Crystal  Space group  Theory  Remark  Result  expt.
cubic Gd3Ni6Si2  Im-3m  r2SCAN  -  E_form -0.58 eV atom⁻¹  -
cubic PtIn6Ga2O8  Fm-3m  r2SCAN  -  ε_∞ (r2SCAN) 6.63  -
AcPt2Al  Pnma  r2SCAN  -  shear modulus of elasticity 27 GPa; Young's modulus of elasticity 74 GPa  -
triclinic Sr24ZnIr7O48  P-1  r2SCAN  the magnetic order is undecided  maximum local moment m_max 1.15 Bohr magnetons; spontaneous magnetization 0.05 T; energy of the lowest non-ferromagnetic order relative to the ferromagnetic state -22 meV per magnetic atom  -
tetragonal Zr2TaGe2  P4/mbm  r2SCAN+rVV10  -  magnetic moment per atom 0.00 μ_B/atom  -
A15 Nb3Pt  -  r2SCAN  -  mass density 11.38 g/cc; energy above the lowest-energy combination of other phases -15 meV/atom; E_coh 6.70 eV atom⁻¹; density of states at the Fermi level 1.36 per eV per atom  density = 11.5 g/cm³
triclinic Sc5S7  P-1  r2SCAN  -  theoretical band gap 0.00 eV  -
orthorhombic Zr2TiN  Immm  r2SCAN  −3.88 eV on another face  adsorption energy of CO calculated with the r²SCAN functional -4.182 eV  -
Ba4Mo3O10  I4/mmm  r2SCAN+U  -  maximum local moment m_max 1.06 Bohr magnetons; spontaneous magnetization 0.00 T; energy of the lowest non-ferromagnetic order relative to the ferromagnetic state -142 meV per magnetic atom  -
tetragonal magnesium thioindate  P4122  r2SCAN+rVV10  -  E_form -1.06 eV atom⁻¹  -
trigonal BaBi2O6  P-31m  DD-r2SCANH with spin-orbit coupling  -  theoretical band gap 3.81 eV  optical gap = 2.6 eV (diffuse reflectance)
tetragonal KCaAs  P4/nmm  r2SCAN+rVV10  -  E_form -1.04 eV atom⁻¹  -